First-principles data

compound	symmetry	system	method	remark	result
CoAuK2O4	Pm	Ni_Co defect, 1/4 substitution	r²SCAN	-	net spin magnetization integrated over the cell 7 μ_B; maximum atom-resolved spin moment 1.627 μ_B
ScGeSb3Te7	P3m1	Zn_Sb defect (site 3 of 3), 1/9 substitution	HSE	doubtful	net spin magnetization integrated over the cell 0.500 μ_B; maximum atom-resolved spin moment 0.106 μ_B
wurtzite MgTe	P6_3mc	P_Mg defect, 1/24 substitution	r²SCAN	-	net spin magnetization integrated over the cell 1 μ_B; maximum atom-resolved spin moment 0.494 μ_B
hexagonal perovskite NiBaO3	-	Fe_Ni defect, 1/6 substitution	OFR2	-	net spin magnetization integrated over the cell 1.999 μ_B; maximum atom-resolved spin moment 1.742 μ_B
In2Te5	P1	C_In defect (site 2 of 2), 1/8 substitution	rVV10	doubtful	net spin magnetization integrated over the cell 0.333 μ_B; maximum atom-resolved spin moment 0.044 μ_B
TaCa2Na3O6	Fddd	V_Ca[0] defect, 24-site supercell	BLYP	-	net spin magnetization integrated over the cell 2 μ_B; maximum atom-resolved spin moment 0.544 μ_B
Ca2MnBr6	-	Te substituting for Br (next to 2 Ca and 1 Mn) in a sheet, 1 in 18	GGA-PBEsol	-	net spin magnetization integrated over the cell 14 μ_B; maximum atom-resolved spin moment 4.481 μ_B
beta′-MoO3	P2_1/c	Rh_Mo defect (site 2 of 2), 1/8 substitution	GGA-PBEsol	-	net spin magnetization integrated over the cell 3 μ_B; maximum atom-resolved spin moment 0.949 μ_B
Mg3Pb3P2TeO14	P321	N substituting for O (site 3 of 3), 1 in 28	GGA-PBEsol	-	net spin magnetization integrated over the cell 1 μ_B; maximum atom-resolved spin moment 0.320 μ_B
HfBa2Te4	P2_1/m	hafnium-site vanadium, 1/4 substitution	r²SCAN+SOC	-	net spin magnetization integrated over the cell 1.012 μ_B; maximum atom-resolved spin moment 1.254 μ_B; magnitude of the largest atomic orbital magnetic moment 0.031 μ_B
ilmenite-type SnZnO3	R-3	Co_Zn defect, 1/8 substitution	PBEsol+SOC	-	net spin magnetization integrated over the cell 3.068 μ_B; maximum atom-resolved spin moment 2.610 μ_B; magnitude of the largest atomic orbital magnetic moment 0.175 μ_B
LiRbTe	P4/nmm	Ba_Rb defect, 1/16 substitution	MS1	doubtful	net spin magnetization integrated over the cell 0.991 μ_B
ordered In0.25Ga0.75Se	Pmm2	P_Se defect (site 2 of 4), 1/16 substitution	rVV10	doubtful: the moment doesn't fit the electron count, so bands are partly filled on this k-mesh	net spin magnetization integrated over the cell 0.562 μ_B; maximum atom-resolved spin moment 0.131 μ_B
Cu3Gd3Sb4	I-43d	Si_Sb defect, 1/16 substitution	HISS	-	net spin magnetization integrated over the cell 85 μ_B; maximum atom-resolved spin moment 7.089 μ_B
MgSiO3 post-perovskite	Cmcm	Pd substituting for Mg, 1 in 12	r²SCAN+D3(BJ)	-	net spin magnetization integrated over the cell 2 μ_B; maximum atom-resolved spin moment 1.283 μ_B
Au3NiKC6N6	P312	V_C[0] defect, 34-site supercell	vdW-DF2	-	net spin magnetization integrated over the cell 6.021 μ_B; maximum atom-resolved spin moment 1.644 μ_B
Pt6MnY	P4/mmm	V_Pt[0] defect (next to 2 Mn, 8 Pt and 2 Y), 32-site supercell	HSE	doubtful	net spin magnetization integrated over the cell 20.36 μ_B
Ta2SrBa3O9	P-3m1	C_O defect (6-fold site), x_C = 11.1%	LDA	-	net spin magnetization integrated over the cell 2 μ_B
WHfBaN4	P2_1/m	Se_N defect (site 1 of 3), 1/16 substitution	r²SCAN	-	net spin magnetization integrated over the cell 0.999 μ_B; maximum atom-resolved spin moment 0.414 μ_B
V2Y2O7	Fd-3m	Mg_V defect, 1/8 substitution	HSE	-	net spin magnetization integrated over the cell 5 μ_B; maximum atom-resolved spin moment 0.862 μ_B
SnRuBa2O6	Fm-3m	V_Ba[0] defect, 30-site supercell	HSE	-	net spin magnetization integrated over the cell 8.148 μ_B; maximum atom-resolved spin moment 1.707 μ_B
PtIr2	Cmcm	Co_Pt defect, 1/12 substitution	GGA-PBEsol	doubtful	net spin magnetization integrated over the cell 1.936 μ_B
CuBS2	I-42d	Ni substituting for B, 1 in 10	TM	-	net spin magnetization integrated over the cell 2.925 μ_B; maximum atom-resolved spin moment 1.190 μ_B
ScSb3Se4Te2	P1	V_Sb[0] defect (site 3 of 3), 30-site supercell	r²SCAN+rVV10	doubtful: the moment doesn't fit the electron count, so bands are partly filled on this k-mesh	net spin magnetization integrated over the cell 0.646 μ_B; maximum atom-resolved spin moment 0.143 μ_B